Simulation summary

| compound | symmetry | system | theory | result |
|---|---|---|---|---|
| Pb2SnCa3Te6 | C2/m | - | GGA-PBEsol | formation enthalpy -1.0 eV/atom |
| RhZr2Mg | P4mm | +1.5% uniaxial strain along [110], other dimensions held | HSE | calculated bandgap energy 0.0 eV |
| AuRb2I | R3m | - | PET-OMat-S (machine-learned potential) | elastic stiffness constant C44 5.93 GPa; Poisson's ratio from the Hill-averaged bulk and shear moduli 0.299; speed of sound (longitudinal, polycrystalline) 1.896 km/s; vt (polycrystal) 1.015 km/s; Debye temperature ΘD from the average sound velocity 92.22 K |
| Zn2MgS2Se | P3m1 | - | PET-OMat-S (machine-learned potential) | frequency of the lowest Γ-point optical mode (negative values denote imaginary frequencies) 52.53 cm⁻¹; κl,avg (300 K) 12.12 W/mK; κ_lat ⊥ c at 300 K 13.48 W/mK; lattice thermal conductivity in the c direction at 300 K 9.379 W/mK; mean κ_lat of the monoisotopic crystal at T = 300 K 12.68 W/mK |
| AgCuTi4 | Cmmm | - | SevenNet-0 (machine-learned potential) | formation enthalpy -0.1 eV/atom |
| Ga3InNSb3 | Cm | - | GGA-PBEsol | atomic volume 22 Å³ per atom |
| α-IrV | - | +2.4% uniaxial strain along [010] | DFT-LDA | electronic DOS in a window of about ±0.2 eV centered on the Fermi energy 0.703 states/eV per atom; mean magnitude of the group velocity on the Fermi surface 2.724 10⁵ m/s; ΔE vs. the undeformed cell 6.500 meV atom⁻¹; σ_uniaxial (tensile > 0) 6.535 GPa |
| In2AuAg3Y6 | I4mm | - | GGA-PBEsol | speed of sound (longitudinal, polycrystalline) 3.948 km/s; vt (polycrystal) 2.048 km/s; Debye temperature ΘD from the average sound velocity 237.5 K |